Simulation summary

Q: What does r2SCAN+rVV10 give for GaN(0001) with 75% of the surface Ga atoms terminated by NH₂ and 25% by NH₃, after adsorption of 3.8 HCl/nm² (1.05 nm² cell) (remark: a rebuilt layer, which a real surface needn't reach; the polar slab has an unscreened field)?
A: The mean Bader charge (added Cl held by hydrogen bonds alone) is -0.77 e.

Q: What does optB86b-vdW on r2SCAN geometries give for a tin interstitial in tantalum nitride Ta₄N₃ (I4/mmm, no. 139) (vacancy-ordered rock-salt structure) (remark: not checked against measurements)?
A: The dissolution energy of Sn, referenced to bulk Sn is 8.22 eV.

Q: What does r2SCAN+rVV10 give for Al_5 cluster on β-Si₃N₄(101̄0) with 4.5 NH₂ and 4.5 NH groups per nm² (lowest form found, unreacted with the surface) (remark: this method missed its lab check)?
A: The formation energy per metal atom (reference: bulk metal) is 1.30 eV, the energy released per atom on forming the adsorbed cluster from free gas-phase atoms (positive if exothermic) is 2.44 eV and the energy cost of dividing into two surface-bound clusters with 3 and 2 atoms is 1.75 eV.

Q: What does HSE06 hybrid DFT give for nitrogen at the oxygen position in ferroelectric orthorhombic hafnia (on the O site with 4 Hf neighbours at a mean 2.18 Å, net spin 0 μB at charge +5 and 1 μB at charge +4, in a metastable form at charge +5) (remark: it has rearranged away from the named sites; one charge is never the lowest (negative U); an unsure charge correction; a lower structure may be missing; the host itself traps this carrier about as well)?
A: The transition level (+5/+4) above E_v is 0.21 eV and the transition level (+5/+4) below E_c is 5.88 eV.

Task: estimate the r2SCAN+rVV10 result for the band of the O-H stretch of OH bonded to two Al (2 modes per cell) at the reacting site after the step O-H* + O-SiMe2(NMe2)* → (O)2SiMe2* + HNMe2 (earlier: SiMe2(NMe2)2 binds at O-H and loses NMe2 as HNMe2) on surface-hydroxylated α-Al₂O₃(0001) with bridge-bonded OH at an areal density of 15.3 nm⁻² (1.4 nm² cell) (remark: not checked against measurements; the product may have lower forms).
Answer: IR intensity per cell with the field normal to the surface 21 km/mol

Task: estimate the HSE06 hybrid DFT result for interstitial O near the interface of amorphous Al2O3 on β-Ga2O3(-201) (3.1 Å into the amorphous Al2O3 from interface 1, bonded to 2 Al + 1 O at charge +2, bonded to 3 Al at charge -2) (remark: one site in one model; shallow levels aren't counted; its depth differs with its charge).
Answer: ground-state charge q at the p-type limit (E_F = VBM) of β-Ga₂O₃ 2 e and equilibrium charge state for E_F at E_C of β-Ga₂O₃ -2 e

Task: estimate the finite-field PBEsol result for those unreacted Si-H bonds that were held in place (7 per cell) around the step SiHCl3(g) → SiHCl2* + Cl* (at two bonded surface atoms (bare Si and bare Si)) on otherwise H-covered Si(110) (1.3 nm² cell) (remark: not checked against measurements; each bond is taken as a local mode).
Answer: ΣI_IR of their stretches (before the step, E ∥ surface normal) 53 km/mol

Task: estimate the harmonic transition-state theory on optB88-vdW//rev-vdW-DF2 result for Al(CH₃)Cl* dissociating to AlCl* + CH₃* on Al/Cu-terminated η2 CuAl(001) in the b < c < a axis convention (remark: the same calculation in rev-vdW-DF2 missed its lab check on barriers).
Answer: decadic logarithm of the forward rate coefficient in s⁻¹ at 200 °C 5.8, decadic logarithm of the forward rate coefficient in s⁻¹ at 300 °C 7.0, decadic logarithm of the forward rate coefficient in s⁻¹ at 400 °C 7.8 and log₁₀(k_−1/s⁻¹), reverse step, per site with θ = 1 for each reacting adsorbate, T = 300 °C 7.4

Task: estimate the r2SCAN meta-GGA result for MgZnO₂ (Pmc2₁) containing 6.6×10²⁰ cm⁻³ Ge dopants on Mg sites (Ge occupancy of 3.12% of the Mg sites) (ordered alloy, periodic array of neutral dopants, at the undoped r2SCAN lattice, no spin-orbit coupling) (remark: not checked against measurements).
Answer: calculated centroid of the lowest in-gap impurity band above the VBM 0.21 eV, calculated lower edge of the lowest in-gap impurity band relative to the VBM 0.12 eV, calculated E_top − E_VBM of the lowest in-gap impurity band 0.30 eV, filling fraction of the lowest-lying in-gap impurity band 100 %, share on Ge of the lowest impurity band in the gap 0.0 % and Ge-neighbor fraction of the lowest IB in the gap 20 %

Task: estimate the r2SCAN meta-GGA result for Be_Ga substitutional defect at a 30° Shockley partial with Ga core in gallium antimonide (F4̄3m, no. 216) (Burgers vector 1/6⟨112⟩, line along ⟨110⟩, glide plane (111), core structure: glide set, with its core atoms paired along the line, one defect per 17.3 Å of line).
Answer: distance between Be and its closest neighboring atom at the core, charge -1 2.45 angstrom, Löwdin atomic charge of Be at the dislocation core (defect charge state -1) 1.30 e, distance of the lowest-energy site from the dislocation core centre, charge state -1 4.1 angstrom and excess Voronoi volume, in the undecorated dislocation core, of the lowest-energy site for defect charge -1 -0.8 %

Task: estimate the r2SCAN meta-GGA result for the vacancy-hydrogen pair (Va_{Sc}–Hᵢ) in cubic scandia (Ia3̄, no. 206) (charge 0, on the Sc site with 6 O at 2.08 to 2.16 Å).
Answer: Bader partial charge q on one oxygen atom lying 1.5 Å from the defect center -1.41 e, Bader partial charge q on one oxygen atom lying 1.9 Å from the defect center -1.34 e, 3-atom average of the O net atomic charge (Bader) at 2.6 Å from the defect center -1.32 e, Bader partial charge q on one scandium atom lying 3.0 Å from the defect center 2.07 e, 2-atom average of the Sc net atomic charge (Bader) at 3.2 Å from the defect center 2.08 e and Bader partial charge q on one oxygen atom lying 3.4 Å from the defect center -0.75 e

Task: estimate the LDA on r2SCAN+rVV10 geometries result for a shorted MFM stack of RuAl(110)/o-Hf₀.₅Zr₀.₅O₂(001) (Pca21)/RuAl(110) (8 cation planes thick, ordered alloy, CsCl-type RuAl strained to fit the film, abrupt single-domain model, polarization counted from cubic fluorite, with 1/2 N added for each outermost cation at its top interface, polarized toward the top interface) (remark: the same calculation in HSE06 missed its lab check).
Answer: Φ_n (P pointing away from the interface) 1.31 eV, electron barrier height for polarization directed toward the interface 1.14 eV, hole injection barrier at the electrode from which the polarization points away 2.69 eV and hole barrier height for polarization directed toward the interface 2.86 eV